Calculated properties

tetragonal CrTa8Nb7S8 (P4mm); r²SCAN+rVV10; formation energy -0.75 eV/atom
monoclinic Rb2ZnSb2Te5 (P2_1/m); HSEsol; formation energy -0.56 eV/atom
hexagonal AgF (P6_3/mmc); DFT-r2SCAN; formation energy -1.06 eV/atom; vs expt.: AgF (NaCl type, Fm-3m): formation enthalpy -48.5 kcal/mol (298 K)
orthorhombic BaBiS2F (Aem2); r²SCAN+rVV10; formation energy -2.01 eV/atom
orthorhombic Na3Mn2P3 (Pmma); DFT-r2SCAN; formation energy -0.52 eV/atom
monoclinic Te2S (P2_1); r²SCAN+rVV10; formation energy 0.02 eV/atom
cubic Mn3PtB (Pm-3m); DFT-r2SCAN; formation energy -0.20 eV/atom
triclinic Ti10NbW3N14 (P1); DFT-r2SCAN; formation energy -1.48 eV/atom